Calculated properties

According to r2SCAN+rVV10, the etch step (*Ge)2(*GeH)Si(OH) + H2O(g) → (*Ge)2Si(OH)2 + *GeH2 (H2O breaking the Si-Ge dimer bond) on Si0.5Ge0.5(100), with OH on each dimer's Si and H on its Ge, on alternate sides of the row (at the Si that starts bonded to O at 1.66, Ge at 2.39, Ge at 2.39 and Ge at 2.46 Å, whose 2.46 Å bond breaks, 1.22 nm² cell) (remark: one random arrangement of the alloy) has a Si-O distance at the transition state (a bond that the reaction forms) of 1.88 Å, a Ge-H distance at the transition state (a bond that the reaction forms) of 2.34 Å, an oxygen–hydrogen separation in the transition state for the bond that breaks of 0.99 Å and a silicon–germanium separation in the transition state for the bond that breaks of 3.13 Å.